DFT results

We ran r2SCAN+rVV10//rev-vdW-DF2 on Si2Cl6(a) → SiCl2SiCl3(a) + Cl(a) on Si-terminated NbSi2(10-12) predosed to a coverage of 5.2 Br atoms/nm² (surface cell area 1.53 nm²) (remark: the same calculation in rev-vdW-DF2 missed its lab check on clean surfaces' barriers; the surface itself rearranges; DFT didn't follow the whole path) and found that its forward barrier E_a,fwd, referenced to the adsorbed reactant is 1.08 eV.
We ran HSE06 hybrid DFT on Mn on Zr's site in monoclinic ZrO2 in P21/c (net spin 4 μB at charge +1 and 3 μB at charge 0) (remark: the spin is unsure; the host also self-traps holes; from an extrapolated curve; such barriers missed their lab check, and real ones can be far lower) and found that its classical hole trapping barrier from configuration-coordinate potential energy curves, defect charge 0 before capture is 0.04 eV and its E_b (Marcus), hole capture, q = 0 is 0.04 eV.
When a complex of Y incorporated on the Al sublattice and Hf incorporated on the Al sublattice in AlN (charge -1, spin 1, about Cs symmetry, nucleus: Al with 4 N at 1.82 to 1.90 Å, 5.47 Å from the atom with the most spin, mean of 2 alike) is calculated with DD-PBE0 on HSE06 geometries (remark: the isotropic part lacks core polarization), the ²⁷Al isotropic hyperfine coupling constant is 14.3 MHz and the ²⁷Al anisotropic hyperfine constant b (A∥ = a + 2b) is 0.69 MHz.
When a surface Co atom (bonded to 9 Co, and to N of the adsorbate; 0.2 Å above the adsorbate-free surface's top heavy atom) beside intact adsorbed NH3 on bare Co(0001) slab (adsorbate coverage of 1.19 per nm²) is calculated with RPBE ΔSCF on r2SCAN+rVV10 geometries (remark: about the mean of a spin-split line), the cobalt 2p3/2 core-electron binding energy shift (ΔCEBE) from the same level in the substrate is -0.10 eV.
When one impact of a neutral 50 eV Ar atom on α-quartz SiO2(0001) with 9.7 geminal silanols per nm², after 9.7 exchanges per nm² of OH for F (incident along the normal, on a line that passes 1.19 Å from F 1.3 Å above the top and 1.39 Å from Si at the top, slab at 0 K, depths below the host's highest atom, negative above it) is calculated with r2SCAN molecular dynamics (remark: one trajectory, not a mean), the instantaneous slab kinetic energy (t = 0.8 fs) is 0.00 eV, the instantaneous slab kinetic energy (t = 5 fs) is 0.00 eV, the instantaneous slab kinetic energy (t = 9.2 fs) is 0.02 eV, the instantaneous slab kinetic energy (t = 13.5 fs) is 0.75 eV, the instantaneous slab kinetic energy (t = 18.2 fs) is 6.34 eV and the instantaneous slab kinetic energy (t = 23.2 fs) is 10.91 eV.
We ran harmonic transition-state theory on RPBE//rev-vdW-DF2 on CH3CHCH2* → CH3CHCH* + H* on the Si/Ti-terminated C54-TiSi2(131) surface (lattice parameters a < b < c) and found that its lg(k_fwd/s⁻¹) at 200 °C is 2.8, its lg(k_fwd/s⁻¹) at 300 °C is 4.6, its lg(k_fwd/s⁻¹) at 400 °C is 5.9, its log10 of the reverse rate constant in s⁻¹ at 300 °C, per site at unit coverages is 5.2 and its log10 of the fraction of gas-phase collisions with the surface that lead to reaction at 300 °C is -10.1.
We ran HSE06 hybrid DFT on Pb incorporated on the Mo sublattice in rhombohedral MoS2 (remark: spin-orbit coupling matters here, and is left out) and found that its (−/0) CTL above the VBM is 0.27 eV, its (−/0) CTL below the CBM is 1.02 eV, its (2−/−) CTL above the VBM is 0.72 eV and its (2−/−) CTL below the CBM is 0.57 eV.
We ran DFT (PBEsol) on the band of the N-C stretch of CH3 bonded to N (mixed with the N-C stretch of CH2 bonded to C and N; the higher in wavenumber of 2 such; 3 modes per cell) at the reacting site after the step O-H* + Hf(NEtMe)4 → O-Hf(NEtMe)3* + HNEtMe on germanium (100)-(2×1) surface with one OH group and one hydrogen atom per dimer and the groups lined up on one side of the row (cell area 1.3 nm²) (remark: not checked against measurements; the product may have lower forms; rough, from few k-points) and found that its in-plane infrared intensity I_x + I_y per cell is 140 km/mol.
When chd adsorbed on Al/Ru-terminated RuAl(110) (chd: 1,3-cyclohexadiene) is calculated with detailed balance with unit sticking on rev-vdW-DF2 (remark: this method missed its lab check on binding energies), the common logarithm of the desorption rate coefficient k_des in s⁻¹ at 200 °C is -4.4, the common logarithm of the desorption rate coefficient k_des in s⁻¹ at 300 °C is -0.5 and the common logarithm of the desorption rate coefficient k_des in s⁻¹ at 400 °C is 2.1.
When an O atom (bonded to 2 In, 1 Ga and 1 Zn; 3.09 Å from the defect) at interstitial H (charge -1; as a hydroxyl; nearest metals Zn at 2.6 Å, In at 2.9 Å, In at 2.9 Å, Ga at 3.0 Å and In at 3.1 Å) in amorphous 3:1:1 indium-gallium-zinc oxide is calculated with r2SCAN meta-GGA (remark: such values missed their lab check; a learned potential made the glass; it may ionize in a larger cell; metals trap two of the electrons, and in HSE06 such forms are almost never as stable as charge +1), the C_Q(¹⁷O) is 2.94 MHz and the asymmetry η_Q of the quadrupole coupling tensor is 0.46.
When an O atom (bonded to 2 In and 2 Zn; 2.42 Å from the defect) at interstitial H (charge -1; as H on metal; nearest metals Zn at 1.7 Å, Zn at 1.8 Å, In at 2.9 Å, Zn at 3.0 Å and Zn at 3.2 Å) in indium zinc oxide (amorphous, 1 In per 2 Zn) is calculated with r2SCAN meta-GGA (remark: such values missed their lab check; a learned potential made the glass; usually not the lowest form at this charge), the C_Q(¹⁷O) is 1.44 MHz and the asymmetry η_Q of the quadrupole coupling tensor is 0.37.
When MgZnO2 (Pmc2₁) with Ga replacing 3.12% of the Zn atoms, a dopant density of 6.6×10²⁰ cm⁻³ (long-range-ordered alloy, regularly spaced neutral dopants, constrained to the pristine r2SCAN cell, no SO coupling) is calculated with r2SCAN meta-GGA (remark: the same calculation in HSE06 missed its lab check), the calculated band gap change of the undoped host at the same electron concentration in a jellium background is -0.014 eV, the blue shift of the absorption edge of the undoped host at the same electron concentration in jellium is 0.747 eV, the m*_opt (undoped host + jellium, same electron concentration) is 0.438 m_e and the unscreened plasma energy E_p of the undoped host with an equal conduction-electron density on a uniform positive background is 1.44 eV.
When Sb migration by the vacancy mechanism in TaSi2 in P6222 (on Si's site, paired with a vacancy of Si) is calculated with optB86b-vdW on r2SCAN geometries (remark: not checked against measurements), the solute–vacancy binding enthalpy at 0 K (positive when the pair is bound) is 0.69 eV.
When a three-coordinated Si dangling-bond site (neighbours: two Si, one O) near the interface of Al-doped HfO2/SiO2 on a Si(001) substrate (0.4 Å into the Si from interface 4, the lower (001) face of Si against SiO2, total charge 0, reaction: Si• + H2 → Si-H + H) is calculated with r2SCAN + harmonic transition-state theory (remark: one path at one site in one model; the released atom ends up bonded, not free; an end point may not be fully relaxed; more than one step, with one saddle converged; only H's modes are counted; no tunnelling; the same calculation in HSE06 missed its lab check), the H/D KIE for the reverse step at 125 °C is 4.1 and the H/D KIE for the reverse step at 400 °C is 2.3.
When a Zr atom (in C6H18N3Zr; bonded to 3 N, and to N of the surface) of the adsorbed product of the step Zr(NMe2)4 → Zr(NMe2)3* + NMe2* on bare TiN(100) (coverage 0.86 per nm²) is calculated with PBEsol ΔSCF on r2SCAN+rVV10 geometries (remark: its lab check passed, but had no case like this; the program warned about the relaxation's electronic state; its calibration, in a metal, may not carry over; the product may have lower forms; less sure for a transition metal in a compound), the E_B(Zr 3d5/2) (E_F = 0, calibrated to one experimental line) is 179.88 eV.
When an interstitial Mn atom in zinc-blende ZnS in F-43m, cubic is calculated with r2SCAN with HSE06 band edges (remark: a lower state may be missing), the ZPL (h⁺ capture at q = +1) is 2.12 eV, the Franck–Condon shift for hole capture at charge +1 is 0.95 eV, the mean phonon energy of the q → q + 1 hole-capture transition with q = +1 is 25 meV, the Huang–Rhys factor (lower bound) for hole capture in the +1 charge state is 38.7, the classical barrier for nonradiative hole capture in charge state +1 is 0.35 eV and the free-to-bound emission linewidth at 300 K (hole capture in charge state +1) is 0.54 eV.
When a surface Mg atom (bonded to 4 O, and to F of the adsorbate; 0.1 Å below the adsorbate-free surface's top heavy atom; one of 2 alike) beside the adsorbed product of the step WF6 → WF5* + F* on clean (100) surface of MgO (adsorbate coverage of 0.71 per nm²) is calculated with r2SCAN ΔSCF on r2SCAN+rVV10 geometries (remark: its lab check passed, but had no case like this; the product may have lower forms), the magnesium 2p3/2 core-electron binding energy shift (ΔCEBE) from the same level in the substrate is 1.19 eV, the Mg 2p3/2 initial-state shift vs. the substrate line is 0.87 eV and the ΔBE_final(Mg 2p3/2) vs. substrate peak is 0.32 eV.
When the reaction Si-C + CH3OH → Si-OCH3 + H-C of one molecule with one Si-C bond in amorphous Si-O-C network in which 9% of the atoms are C and none are H (model stoichiometry Si42C10O64) (Si–C 1.92 Å, one bond taken as typical, target Si linked to 2 O and 2 C, outgoing C linked to 4 Si at 100°/110°/113° to the bond) is calculated with r2SCAN+rVV10 (remark: not checked against measurements; the glass is a bond-switching model), the pre-reactive complex energy relative to the separated reactants (free molecule and empty glass) is -0.61 eV.
We ran r2SCAN meta-GGA on an In atom (bonded to 6 O; 3.29 Å from the defect) at an O vacancy with one H 4.1 Å away (charge -1; as H on metal; the missing O was bonded to 3 In and 1 Ga; the metals nearest to the vacant site are In at 1.6 Å, In at 1.7 Å, In at 2.5 Å, In at 3.3 Å and In at 3.4 Å) in amorphous 4:1:1 indium-gallium-zinc oxide (remark: such values missed their lab check, which had only other elements; a learned potential made the glass; it may ionize in a larger cell; metals trap two of the electrons, and in HSE06 such forms are almost never as stable as charge +1) and found that its ¹¹⁵In quadrupole coupling C_Q (eQV_zz/h) is -232 MHz and its asymmetry η_Q of the quadrupole coupling tensor is 0.87.
We ran r2SCAN meta-GGA on Zr in P63/mmc (in shear on (0001) along [1-100], other stresses relaxed) and found that its length of the most stretched Zr–Zr bond at 15.8% shear strain is 3.508 Å, its length of the most stretched Zr–Zr bond at 17.5% shear strain is 3.559 Å, its length of the most stretched Zr–Zr bond at 19.2% shear strain is 3.614 Å and its length of the most stretched Zr–Zr bond at 21% shear strain is 3.684 Å.
We ran PBEsol on r2SCAN geometries on a single interstitial Ga atom in a-Ru46W28N26 (relaxed from the largest voids, site-averaged) (remark: not checked against measurements; a learned potential made the glass; the glass settled further at some sites; an estimate, as the glass settled further at some sites) and found that its E_sol vs. bulk Ga is -0.26 eV.
When an O atom (neighbours Ga at 1.84 Å (which has 4 O), Zn at 1.95 Å (4 O), Zn at 1.98 Å (5 O), Zn at 2.29 Å (4 O); 3.01 Å from the defect) at interstitial H (charge -1; as H on metal; nearest metals Zn at 1.6 Å, Zn at 1.7 Å, In at 2.9 Å, In at 2.9 Å and Zn at 3.0 Å) in amorphous In-Ga-Zn oxide (In:Ga:Zn = 1:1:4) is calculated with HSE06 ΔSCF on r2SCAN geometries (remark: not checked against measurements; a learned potential made the glass; usually not the lowest form at this charge; without the cell's charged background, about 0.2 eV higher per unit of positive charge), the XPS chemical shift ΔE_b of the O 1s level relative to its mean in the defect-free film is 0.30 eV.
We ran r2SCAN meta-GGA on the 13 non-hydroxyl O atoms (those within 4 Å of the defect) at interstitial H (charge -1; as a hydroxyl; nearest metals Zn at 2.4 Å, Zn at 2.4 Å, Zn at 2.5 Å, In at 2.5 Å and In at 3.1 Å) in amorphous In-Zn oxide (In:Zn = 5:1) (remark: not checked against measurements; a learned potential made the glass; metals trap two of the electrons, and in HSE06 such forms are almost never as stable as charge +1; includes a lasting rearrangement of the glass; without the cell's charged background, about 0.2 eV higher per unit of positive charge) and found that its mean O 1s ΔBE (initial state, same atoms, defective minus defect-free) is -0.16 eV.
We ran rev-vdW-DF2 on the band of the skeletal bend at CH bonded to two C and Ru (mixed with the antisymmetric Ru-C stretch of CH bonded to two C and Ru; the 3rd highest in wavenumber of 3 such; 2 modes per cell) at the reacting site after the step Ru(EtCp)2 → C14H17Ru* + H* (Ru(EtCp)2 dissociates at a C-H bond of an ethyl's CH3) on Ir(111) with 0.25 ML of O in fcc hollows, (2×2) (cell area 1.0 nm²) (remark: not checked against measurements; the product may have lower forms) and found that its IR band intensity per simulation cell (electric field along the surface normal) is 0.1 km/mol.